Computed values

When an O atom (neighbours Ga at 1.88 Å (which has 6 O), Ga at 1.92 Å (5 O), Zn at 1.94 Å (4 O), Zn at 2.37 Å (5 O)) in amorphous In-Ga-Zn oxide (In:Ga:Zn = 3:2:1) (defect-free, quenched sample 6, 1 eV broadening, energy scale calibrated to ZnO's measured peak) is calculated with r²SCAN with half a core hole (remark: not checked against measurements; a learned potential made the glass), the absolute height of the 1st of 4 peaks in the oxygen K-edge absorption spectrum is 1.32 Mb, the absolute height of the 2nd of 4 peaks in the oxygen K-edge absorption spectrum is 1.04 Mb, the σ_abs at the 3rd of 4 O K-edge peaks is 0.86 Mb and the O K-edge XAS peak cross-section (peak 4 of 4) is 0.60 Mb.
When an O atom (neighbours Ga at 1.85 Å (which has 4 O), Ga at 1.86 Å (5 O), Ga at 1.92 Å (5 O)) in amorphous ternary oxide containing gallium and zinc in a mole ratio of 5 to 1 (defect-free, melt-quenched sample 5, broadened by 1 eV, energy scale aligned to the experimental peak of ZnO) is calculated with r²SCAN with a full core hole (remark: not checked against measurements; a learned potential made the glass), the absolute height of the 1st of 4 peaks in the oxygen K-edge absorption spectrum is 0.83 Mb, the absolute height of the 2nd of 4 peaks in the oxygen K-edge absorption spectrum is 0.98 Mb, the σ_abs at the 3rd of 4 O K-edge peaks is 0.68 Mb and the O K-edge XAS peak cross-section (peak 4 of 4) is 0.63 Mb.
We ran LAK with a full core hole on r²SCAN geometries on an O atom (neighbours Ga at 1.84 Å (which has 4 O), Ga at 2.08 Å (5 O), In at 2.18 Å (6 O)) in In-Ga-Zn oxide (amorphous, 1:3:2 metal atomic ratio) (defect-free, melt-quenched sample 6, broadened by 1 eV, energy scale aligned to the experimental peak of ZnO) (remark: not checked against measurements; a learned potential made the glass) and found that its oxygen K-shell absorption cross-section σ at the spectrum's only peak is 1.18 Mb.
When an O atom (neighbours In at 2.00 Å (which has 4 O), In at 2.08 Å (5 O), In at 2.11 Å (5 O)) in amorphous ternary oxide containing indium and zinc in a mole ratio of 2 to 1 (defect-free, melt-quenched sample 7, broadened by 1 eV, energy scale aligned to the experimental peak of ZnO) is calculated with LAK with a full core hole on r²SCAN geometries (remark: not checked against measurements; a learned potential made the glass), the oxygen K-shell absorption cross-section σ at the spectrum's only peak is 1.06 Mb.